Calculated properties

formula & space group & case & functional & remark & result \\
\hline
Rb2ReFCl5 & I4mm & - & DFT-HSE06 & - & calculated widest gap near the Fermi level 2.779 eV; calculated gap between filled and empty levels 2.779 eV; largest spin moment on one atom 1.677 μB \\
Ag2CuAl2 & R-3m & (10-11) surface, 4.9 Å film & DFT (LDA) & - & work function 4.4 eV \\
Zn2SiO4 phase II & - & sodium atom occupying a silicon lattice site, 1 in 6 & r2SCAN-L & doubtful: it includes the strain energy of another functional's geometry & substitution energy 10.1 eV \\
Sc4CoAl3 & P4/mmm, No. 123 & iridium atom occupying a cobalt lattice site, 1 in 4 & DFT-r2SCAN & - & substitution energy -1.7 eV \\
SrAg2SiTe4 & I222, No. 23 & antimony atom occupying a silicon lattice site, 1 in 4 & DFT-r2SCAN & - & lattice constant a 7.523 Å; lattice constant b 7.900 Å; lattice constant c 8.536 Å; mean distance from the doped site to its 4 nearest neighbours 2.838 Å; change in volume per atom 2.252 % \\
La6GeTe5 & C2/m, No. 12 & - & DFT-PBEsol & - & lowest optical phonon at the zone centre (negative if imaginary) 52.30 cm⁻¹ \\
HfTa2Ge2 & P4/mbm, No. 127 & - & r2SCAN+SOC & doubtful: it includes the strain energy of another functional's geometry & formation energy -0.5 eV per atom \\
Ga8N2As3PSb2 & C2, No. 5 & - & PET-MAD-S 1.6 (machine-learned potential) & - & transverse speed of sound in a polycrystal 2.943 km/s; elastic Debye temperature 357.2 K \\
Ba2GeBi5 & I4mm, No. 107 & neutral bismuth-site vacancy (12-fold site), 32-atom cell, from the pure elements & DFT-HSE06 & doubtful: it includes the strain energy of another functional's geometry & formation energy 0.1 eV \\
ScV2 & I4/mmm & - & SevenNet-l3i5 (machine-learned potential) & - & lowest optical phonon at the zone centre (negative if imaginary) 138.0 cm⁻¹ \\
Al5Se8 & F-43m & (001) surface, 15.6 Å film & DFT-HSE06 & - & work function 5.8 eV \\
TiPt & Pnma & - & PET-OMAD-S (machine-learned potential) & - & formation energy -0.9 eV per atom \\
Fe4Co & Fmmm & - & r2SCAN+rVV10 & - & formation energy -0.1 eV per atom \\
ordered AlP0.6As0.4 & C2, No. 5 & (100) surface, 17.6 Å film & DFT-r2SCAN & - & ionization energy 5.3 eV \\
V3B2 & P4/mbm, No. 127 & zinc atom occupying a vanadium lattice site (12-fold site), 1 in 18 & DFT-HSE06 & - & density of states within about 0.4 eV of the Fermi level 0.267 states/eV per atom \\
HfZrAg & P4/nmm, No. 129 & - & vdW-DF-cx & - & density of states within about 0.4 eV of the Fermi level 0.926 states/eV per atom \\
InAl4P5 & I-4 & (100) surface, 8.8 Å film & rMS-RPBEl & - & electron affinity 4.9 eV \\
BaBiSe3 & P-1, No. 2 & neutral selenium-on-bismuth antisite, 30-atom cell, from the pure elements & DFT-r2SCAN & - & formation energy 2.0 eV \\
Fe5Pt2Pd2Ni & P4mm, No. 99 & (110) surface, 5.6 Å film & DFT-HSE06 & - & magnetic moment 1.9 μB per atom \\
Cu2CdGeS3Te & Cm, No. 8 & (010) surface, 4.0 Å film & DFT-PBEsol & - & electron affinity 4.4 eV \\
Y5SnTe4 & I4/m, No. 87 & neutral yttrium-site vacancy (next to 1 Sn and 5 Te), 30-atom cell, from the pure elements & DFT-r2SCAN & - & formation energy 1.0 eV \\
orthorhombic perovskite YGaO3 & - & (001) surface, 7.9 Å film & DFT-HSE06 & - & electron affinity 2.7 eV \\
Sc2PdCuAl4 & Amm2, No. 38 & - & rev-vdW-DF2 & doubtful: it includes the strain energy of another functional's geometry & formation energy -0.6 eV per atom \\
Zr2TaGe2 & P4/mbm, No. 127 & (100) surface, 6.9 Å film & r2SCAN+SOC & - & surface energy 2.5 J/m² \\
Hf3V2Se9Te & P3m1, No. 156 & niobium atom occupying a vanadium lattice site (next to 6 Se), 1 in 6 & rVV10 & - & substitution energy -0.6 eV \\
ZnMoO4 & C2/m, No. 12 & neutral krypton interstitial, 24-atom cell, from the pure elements & MS-B86bl & doubtful: it includes the strain energy of another functional's geometry & formation energy 3.4 eV \\
TiSn2S2Se4 & C2/m, No. 12 & two-dimensional crystal, 2 layers & r2SCAN+SOC & - & electron affinity 5.7 eV \\
Sr2GeAsSb & P-1 & - & rMS-RPBEl & - & density of states within about 0.2 eV of the Fermi level 0.135 states/eV per atom \\
La2Cu3Ge & Fmmm, No. 69 & neutral germanium-on-copper antisite (site 2 of 2), 36-atom cell & rev-vdW-DF2 & - & density of states within about 0.4 eV of the Fermi level 0.679 states/eV per atom \\
wurtzite InAs & P63mc & Pd substituting for In, 5.56% Pd & DFT-PBEsol & doubtful & net spin moment of the cell 0.188 μB; largest spin moment on one atom 0.036 μB \\
ordered RbLiZnTe0.5S1.5 & C2, No. 5 & - & DFT-HSE06 & - & volume 24 Å³ per atom \\
Ca2Pt3PdAl4 & P-4m2, No. 115 & neutral palladium-site vacancy, 40-atom cell, from the pure elements & DFT-r2SCAN & - & formation energy 1.2 eV \\